First-principles data

With rev-vdW-DF2, we obtain for Li2B3N3I2 (P321) a net magnetic moment of 0.0 μB/atom.
With r²SCAN, we obtain for CaBiO$_{2}$Cl (P2$_{1}$/m, No. 11) a net magnetic moment of 0.0 μB/atom.
With r²SCAN, we obtain for CuNi$_{2}$O$_{4}$ (Cmmm, No. 65) a net magnetic moment of 0.0 μB/atom.
With r²SCAN, we obtain for Nb$_{3}$As$_{2}$Se$_{5}$ (Pm$\bar{3}$m, No. 221) a net magnetic moment of 0.0 μB/atom.
With r2SCAN+rVV10, we obtain for ZnGa4 (P4/mmm) a net magnetic moment of 0.0 μB/atom.
With r2SCAN+rVV10, we obtain for Li2GaBi (Fm-3m) a net magnetic moment of 0.0 μB/atom.
With r2SCAN+rVV10, we obtain for KAgMgTe$_{2}$ (P3m1, No. 156) a net magnetic moment of 0.0 μB/atom.
With r2SCAN+rVV10, we obtain for NaPbBi (P$\bar{6}$m2, No. 187) a net magnetic moment of 0.0 μB/atom.
Calculations on PbCd$_{2}$I$_{3}$Cl$_{3}$ (R3, No. 146) with r2SCAN+rVV10 yield a net magnetic moment of 0.0 μB/atom.
With r²SCAN, we obtain for K2Sn2O3 (I213) a net magnetic moment of 0.0 μB/atom.
Calculations on TaPdPt$_{2}$ (Pmmn, No. 59) with r2SCAN+rVV10 yield a net magnetic moment of 0.0 μB/atom.
Calculations on ZrGa$_{3}$ (I4/mmm, No. 139) with r²SCAN yield a net magnetic moment of 0.0 μB/atom.
With r2SCAN+rVV10, we obtain for Tl$_{3}$SeI (R$\bar{3}$, No. 148) a net magnetic moment of 0.0 μB/atom.
Calculations on CuNbBr$_{3}$Cl$_{3}$ (R3, No. 146) with r²SCAN yield a net magnetic moment of 0.0 μB/atom.
Calculations on LiAgBr$_{2}$ (P4/mmm, No. 123) with r²SCAN yield a net magnetic moment of 0.0 μB/atom.
Calculations on barium zinc pyrovanadate (P2$_{1}$/c, No. 14) with r2SCAN+rVV10 yield a net magnetic moment of 0.0 μB/atom.